- a-SiO2 slab with 4.1 surface OH per nm², reaction O-H* + MoCl5 → O-MoCl4* + HCl at a full inhibitor layer of pinacolborane (bound by HBpin + H* → BC6H12O2* + H2; 2.8 per nm²), less one molecule per cell,, simulation cell cross-section 1.45 nm²: rev-vdW-DF2//r²SCAN+rVV10 (remark: not checked against measurements; one patch of a glass that a learned potential made; the slab has a lower form) transition-state energy (relative to the separated reactants) 0.43 eV, activation barrier (from the adsorbed state) 1.10 eV, shift of the transition-state energy by the inhibitor (inhibited less uninhibited surface, each at its best site) 0.74 eV, reaction energy (from the separated reactants to the adsorbed products) 0.06 eV, reaction energy (from the separated reactants to the separated products) 0.41 eV
- bare Ru(0001), reaction Hf(OtBu)4 → Hf(OtBu)3* + OtBu* (Hf(OtBu)4 = tetrakis(tert-butoxo)hafnium) at a full inhibitor layer of acetylacetone (enol) (bound by Hacac → C5H7O2* + ½ H2; 2.5 per nm²), less one molecule per cell,, 1.57 nm² cell: optB88-vdW//r²SCAN+rVV10 (remark: not checked against measurements; from a constrained structure, not a true saddle) transition-state energy (relative to the separated reactants) -0.04 eV, activation barrier (from the adsorbed state) 1.49 eV, shift of the transition-state energy by the inhibitor (inhibited less uninhibited surface, each at its best site) 1.89 eV
- amorphous HfO2 with 6.7 OH per nm², reaction O-H* + HfCl4 → O-HfCl3* + HCl at a full inhibitor layer of iodoethane (bound by EtI → C2H5* + I*; 1.7 per nm²), less one molecule per cell,, 1.19 nm² cell: optB88-vdW//r²SCAN+rVV10 (remark: not checked against measurements; one patch of a glass that a learned potential made) transition-state energy (relative to the separated reactants) -0.89 eV, activation barrier (from the adsorbed state) 1.44 eV, shift of the transition-state energy by the inhibitor (inhibited less uninhibited surface, each at its best site) 0.60 eV, reaction energy (from the separated reactants to the adsorbed products) -1.55 eV, reaction energy (from the separated reactants to the separated products) -0.92 eV
- W (110), bare, reaction CH3O3S* + H2O → MeSO3H + OH* at a full inhibitor layer of methanesulfonic acid (bound by MeSO3H → CH3SO3* + ½ H2; 6.1 per nm²), simulation cell cross-section 1.48 nm²: optB88-vdW//r²SCAN+rVV10 (remark: r2SCAN+rVV10 missed its lab check on layers' densities and losses; a higher saddle may lie on the way; a lower path may exist; the top comes before the co-reactant splits) transition-state energy (relative to the separated reactants) 0.59 eV
- amorphous Si3N4 with 4.3×10¹⁴ cm⁻² NH2 and 4.3×10¹⁴ cm⁻² NH, reaction N-H* + MoF6 → N-MoF5* + HF at a full inhibitor layer of acetic acid (bound by AcOH + NH2* → C2H3O2* + NH3; 4.3 per nm²), simulation cell cross-section 1.16 nm²: optB88-vdW//r²SCAN+rVV10 (remark: not checked against measurements; its edge-sharing tetrahedra may be unusually reactive; one patch of a glass that a learned potential made; the slab has a lower form) transition-state energy (relative to the separated reactants) 0.55 eV, activation barrier (from the adsorbed state) 1.25 eV, shift of the transition-state energy by the inhibitor (inhibited less uninhibited surface, each at its best site) 1.07 eV, reaction energy (from the separated reactants to the adsorbed products) -0.78 eV, reaction energy (from the separated reactants to the separated products) -0.30 eV
- Cu (111), bare, reaction HfCp(NMe2)3 → Hf(C5H5)(NMe2)2* + NMe2* (HfCp(NMe2)3 = (cyclopentadienyl)tris(dimethylamido)hafnium) at a full inhibitor layer of 2,2,6,6-tetramethyl-3,5-heptanedione (enol) (bound by Hthd → C11H19O2* + ½ H2; 1.3 per nm²), simulation cell cross-section 1.48 nm²: r²SCAN+rVV10 (remark: not checked against measurements; an unconfirmed saddle; the inhibitors move aside, over an unknown barrier) transition-state energy (relative to the separated reactants) 0.90 eV, activation barrier (from the adsorbed state) 1.87 eV, shift of the transition-state energy by the inhibitor (inhibited less uninhibited surface, each at its best site) 1.68 eV
- a-Al2O3 slab with 7.2 surface OH per nm², reaction Ru(tmm)(CO)3 → Ru(tmm)(CO)2* + CO (Ru(tmm)(CO)3 = tricarbonyl(trimethylenemethane)ruthenium) at a full inhibitor layer of aniline (bound by aniline + OH* → C6H6N* + H2O; 4.5 per nm²), less one molecule per cell,, simulation cell cross-section 1.11 nm²: r²SCAN+rVV10 (remark: not checked against measurements; from a constrained structure, not a true saddle; one patch of a glass that a learned potential made; the slab has a lower form) transition-state energy (relative to the separated reactants) 3.19 eV, activation barrier (from the adsorbed state) 3.71 eV, shift of the transition-state energy by the inhibitor (inhibited less uninhibited surface, each at its best site) 2.40 eV
- clean TiN(100) surface, reaction [C4H9O3P]H* + Mo(NtBu)2(NMe2)2 → [C4H9O3P]Mo(NtBu)2(NMe2)* + HNMe2 (Mo(NtBu)2(NMe2)2 = bis(tert-butylimido)bis(dimethylamido)molybdenum) at a full inhibitor layer of butylphosphonic acid (bound by BuPO3H2 → PC4H10O3* + ½ H2; 5.6 per nm²), simulation cell cross-section 1.78 nm²: rev-vdW-DF2//r²SCAN+rVV10 (remark: not checked against measurements; from a constrained structure, not a true saddle) transition-state energy (relative to the separated reactants) 9.08 eV